Within vdW-DF-cx, monoclinic TiZrS₆ (Pm, no. 6) is found to have a magnetic moment of 0.0 μ_B/atom.

orthorhombic NiEuO₃ (Pnma, no. 62) was studied in PBE, where its magnetic moment equals 1.1 μ_B/atom.

Within PBE, orthorhombic TaTbON₂ (Pnma, no. 62) (remark: 4f levels left out) is found to have a calculated minimum direct energy gap of 1.11 eV.

hexagonal PtScAs (P6₃mc, no. 186) was studied in r2SCAN, where its atomic volume equals 18 Å³ per atom.

MnInSn2Te2 (P-3m1) was studied in r²SCAN+rVV10, where its largest atom-resolved magnetic moment equals 4.29 μ_B, its saturation magnetization equals 0.00 T and its energy change from FM to the most stable non-FM ordering equals -223 meV per magnetic atom.

Within HSE06, monoclinic PtCeSr₂O₆ (C2/m, no. 12) is found to have a calculated minimum direct energy gap of 3.33 eV.

Within r²SCAN+rVV10, NaBiTi2O6 (Cmc21) is found to have a lowest optical phonon frequency at Γ of 52 cm-1 and a highest zone-centre vibrational frequency including the LO shift of 879 cm-1.

tetragonal VTiSr₂O₆ (P4/mmm, no. 123) was studied in r2SCAN, where its magnetic moment equals 0.1 μ_B/atom.

Within PBE, rhombohedral Pu₂PTe (R3̄m, no. 166) is found to have a formation energy per atom of -1.2 eV atom⁻¹.

hexagonal Mn₆MgSi₆ (P6/mmm, no. 191) was studied in r2SCAN, where its formation energy per atom equals -0.2 eV atom⁻¹.

In experiments on Ti2ThO6 (C2/c), the density is 6.462 g/cm³ (α, synthetic, flux method, X-ray diffraction). monoclinic Ti₂ThO₆ (C2/c, no. 15) was studied in r2SCAN, where its density ρ equals 6.43 g cm⁻³, its energy above the convex hull of competing phases equals 2 meV per atom and its crystal binding energy relative to isolated atoms equals 7.21 eV atom⁻¹.

Within r2SCAN, rhombohedral Ag₃SeF (R3, no. 146) is found to have a magnetic moment of 0.0 μ_B/atom.